{"compound": "monoclinic hafnium(IV) oxide", "space_group": "P21/c, no. 14", "system": "N interstitial neighboring Ti at the Hf position, total spin moment of 0 μB in the +3 charge state and 1 μB in the +2 charge state, with a metastable structure in the +2 charge state", "method": "DD-r2SCAN", "remark": "it has rearranged away from the named sites; the host also self-traps holes; such values missed their lab check", "0 K emission peak width (FWHM) for capture of a VBM hole by the +2 charge state [eV]": 0.55}
{"compound": "cubic boron monoarsenide", "system": "antisite As on the B sublattice, M_tot = 0 μ_B at q = +2, M_tot = 1 μ_B at q = +1", "method": "DD-r2SCAN", "remark": "such values missed their lab check", "full width at half maximum of the emission band at 0 K for electron capture at charge +2 [eV]": 0.12, "0 K emission peak width (FWHM) for capture of a VBM hole by the +1 charge state [eV]": 0.12}
{"compound": "4H-carborundum", "system": "C-site vacancy neighboring O at the C position, on a hexagonal C lattice site and a quasi-cubic C lattice site, respectively, total spin moment 1 μB in the +3 charge state and 0 μB in the +2 charge state", "method": "DD-r2SCAN", "remark": "one charge is never the lowest (negative U); the pair isn't bound at some charges; such values missed their lab check", "full width at half maximum of the emission band at 0 K for electron capture at charge +3 [eV]": 0.43}
{"compound": "zinc-blende AlAs", "space_group": "F-43m", "system": "Ge on Al's site, net spin 0 μB at charge +1 and 1 μB at charge 0", "method": "DD-r2SCAN", "remark": "such values missed their lab check", "0 K emission peak width (FWHM) for capture of a VBM hole by the 0 charge state [eV]": 0.19}
{"compound": "bixbyite yttrium sesquioxide", "system": "Sb at the Y position, Y site with 6 O ligands, mean bond length 2.28 Å, net spin moment 1 μB when the charge is +1 and 0 μB when it is 0", "method": "DD-r2SCAN", "remark": "one charge is never the lowest (negative U); such values missed their lab check", "full width at half maximum of the emission band at 0 K for electron capture at charge +1 [eV]": 0.60}
{"compound": "monoclinic zirconium(IV) oxide", "system": "Ti at the Zr position, M_tot = 1 μ_B at q = -1, M_tot = 2 μ_B at q = -2", "method": "HISS", "remark": "the host also self-traps holes; such values missed their lab check", "0 K emission peak width (FWHM) for capture of a VBM hole by the -2 charge state [eV]": 0.61}
{"compound": "beta-trisilicon tetranitride", "space_group": "P63/m, no. 176", "system": "Tc at the Si position, total spin moment of 0 μB in the -3 charge state and 1 μB in the -4 charge state, with a metastable structure in the -4 charge state", "method": "r2SCAN", "remark": "one charge is never the lowest (negative U); an unsure charge correction; one charge would lose its carrier to a band; such values missed their lab check", "0 K emission peak width (FWHM) for capture of a VBM hole by the -4 charge state [eV]": 0.51}
{"compound": "elemental silicon-I", "system": "Sb substitutional neighboring a S substitutional, M_tot = 0 μ_B at q = +1, M_tot = 1 μ_B at q = 0", "method": "DD-r2SCAN", "remark": "it has rearranged away from the named sites; such values missed their lab check", "full width at half maximum of the emission band at 0 K for electron capture at charge +1 [eV]": 0.07, "0 K emission peak width (FWHM) for capture of a VBM hole by the 0 charge state [eV]": 0.08}
{"compound": "wurtzite GaN", "space_group": "P63mc", "system": "As on N's site next to As on N's site, net spin 0 μB at charge +2 and 1 μB at charge +1", "method": "r2SCAN", "remark": "such values missed their lab check", "full width at half maximum of the emission band at 0 K for electron capture at charge +2 [eV]": 0.41}
{"compound": "quartz (silicon(IV) oxide)", "space_group": "P3221, no. 154", "system": "H interstitial neighboring a Si-site vacancy, net moment 1 μB in the 0 state and 0 μB in the -1 state, metastable atomic configuration in the 0 and -1 states", "method": "HISS", "remark": "such values missed their lab check", "full width at half maximum of the emission band at 0 K for electron capture at charge 0 [eV]": 0.68, "0 K emission peak width (FWHM) for capture of a VBM hole by the -1 charge state [eV]": 0.72}
{"compound": "alpha-aluminum(III) oxide", "space_group": "R-3c, no. 167", "system": "Ag interstitial, M_tot = 2 μ_B at q = +3, M_tot = 1 μ_B at q = +2", "method": "DD-r2SCAN", "remark": "the same atoms are lower as another defect; such values missed their lab check", "full width at half maximum of the emission band at 0 K for electron capture at charge +3 [eV]": 0.77}
{"compound": "ordered Hf0.5Zr0.5O2", "space_group": "Pc, no. 7", "system": "S at the O position, O position, neighbour shell 2 Hf + 1 Zr averaging 2.11 Å, spin moment 1 μB at q = +3, 0 μB at q = +2, metastable at q = +3", "method": "HSE06", "remark": "one charge is never the lowest (negative U); such values missed their lab check", "full width at half maximum of the emission band at 0 K for electron capture at charge +3 [eV]": 0.58}
{"compound": "tungstenite (tungsten(IV) sulfide)", "space_group": "P63/mmc, no. 194", "system": "N at the S position, M_tot = 1 μ_B at q = 0, M_tot = 0 μ_B at q = -1", "method": "r2SCAN", "remark": "depends on the cell's size; such values missed their lab check", "full width at half maximum of the emission band at 0 K for electron capture at charge 0 [eV]": 0.04, "0 K emission peak width (FWHM) for capture of a VBM hole by the -1 charge state [eV]": 0.04}
{"compound": "bixbyite diindium trioxide", "system": "As at the O position, M_tot = 1 μ_B at q = +2, M_tot = 0 μ_B at q = +1", "method": "DD-r2SCAN", "remark": "it has rearranged away from the named sites; one charge is never the lowest (negative U); the host also self-traps holes; such values missed their lab check", "0 K emission peak width (FWHM) for capture of a VBM hole by the +1 charge state [eV]": 0.41}
{"compound": "wurtzite beryllium monoxide", "system": "B at the Be position, total spin moment of 0 μB in the -3 charge state and 1 μB in the -4 charge state, with a metastable structure in the -3 charge state", "method": "r2SCAN", "remark": "the same atoms are lower as another defect; an unsure charge correction; such values missed their lab check", "0 K emission peak width (FWHM) for capture of a VBM hole by the -4 charge state [eV]": 0.73}
{"compound": "cubic diamond (carbon)", "system": "Na substitutional, total spin moment of 0 μB in the +1 charge state and 1 μB in the 0 charge state, with a metastable structure in the 0 charge state", "method": "DD-r2SCAN", "remark": "the spin is unsure; may be a broken-symmetry spin state; such values missed their lab check", "full width at half maximum of the emission band at 0 K for electron capture at charge +1 [eV]": 0.10, "0 K emission peak width (FWHM) for capture of a VBM hole by the 0 charge state [eV]": 0.22}
{"compound": "zinc-blende cadmium(II) telluride", "space_group": "F-43m, no. 216", "system": "Ti at the Cd position, M_tot = 1 μ_B at q = +1, M_tot = 2 μ_B at q = 0", "method": "HISS", "remark": "such values missed their lab check", "full width at half maximum of the emission band at 0 K for electron capture at charge +1 [eV]": 0.16, "0 K emission peak width (FWHM) for capture of a VBM hole by the 0 charge state [eV]": 0.16}
{"compound": "wurtzite aluminium nitride", "space_group": "P63mc, no. 186", "system": "P at the Al position, total spin moment of 1 μB in the +1 charge state and 0 μB in the 0 charge state, with a metastable structure in the +1 charge state", "method": "r2SCAN", "remark": "one charge is never the lowest (negative U); such values missed their lab check", "0 K emission peak width (FWHM) for capture of a VBM hole by the 0 charge state [eV]": 0.56}
{"compound": "ceria (ceric oxide)", "space_group": "Fm-3m, no. 225", "system": "O-site vacancy, M_tot = 0 μ_B at q = +2, M_tot = 1 μ_B at q = +1", "method": "HSE06", "remark": "such values missed their lab check", "0 K emission peak width (FWHM) for capture of a VBM hole by the +1 charge state [eV]": 0.52}
{"compound": "B1 magnesium monoxide", "system": "vanadium at the Mg position, M_tot = 2 μ_B at q = +1, M_tot = 3 μ_B at q = 0", "method": "DD-r2SCAN", "remark": "such values missed their lab check", "full width at half maximum of the emission band at 0 K for electron capture at charge +1 [eV]": 0.80, "0 K emission peak width (FWHM) for capture of a VBM hole by the 0 charge state [eV]": 0.78}
{"compound": "beta-gallium sesquioxide", "space_group": "C2/m, no. 12", "system": "O-site vacancy neighboring S at the O position, at O sites with 3 Ga neighbors (average 1.91 Å) and 4 Ga neighbors (average 2.01 Å), spin moment 0 μB in the +2 charge state and 1 μB in the +1 charge state, with the +1 charge state in a metastable structure", "method": "r2SCAN", "remark": "one charge is never the lowest (negative U); one charge would lose its carrier to a band; the host also self-traps holes; such values missed their lab check", "0 K emission peak width (FWHM) for capture of a VBM hole by the +1 charge state [eV]": 0.51}
{"compound": "BN", "space_group": "F-43m", "system": "Ti on B's site, net spin 1 μB at charge 0 and 2 μB at charge -1", "method": "HSE06", "remark": "such values missed their lab check", "0 K emission peak width (FWHM) for capture of a VBM hole by the -1 charge state [eV]": 0.57}
{"compound": "rutile TiO2", "space_group": "P42/mnm", "system": "Ni on Ti's site, net spin 0 μB at charge 0 and 1 μB at charge -1", "method": "HISS", "remark": "the same atoms are lower as another defect; the spin is unsure; a lower electronic state was found; depends on the cell's size; such values missed their lab check", "full width at half maximum of the emission band at 0 K for electron capture at charge 0 [eV]": 0.58}
{"compound": "indium gallium zinc oxide", "space_group": "P2/m, no. 10", "system": "N at the O position neighboring Mg at the Zn position, ordered-cation model, O site with local environment Ga×2, Zn×2, mean 2.03 Å, N↑ − N↓ equivalent to 1 μB at q = 0 and 0 μB at q = -1", "method": "HISS", "remark": "the pair isn't bound at some charges; such values missed their lab check", "0 K emission peak width (FWHM) for capture of a VBM hole by the -1 charge state [eV]": 0.51}